DFT results

Compound	Space group	Theory	Remark	Formation energy per atom [eV atom⁻¹]
T′-CuLa2O4	No. 139	MACE-MPA-0 (machine-learned potential)	-	-2.80
orthorhombic N2SSn2	No. 71	revPBE	-	0.29
VNbO4	Cmmm	SCAN	doubtful: it includes the strain energy of another functional's geometry	-2.84
tetragonal AgGaRe2	No. 123	DFT-r2SCAN	-	0.67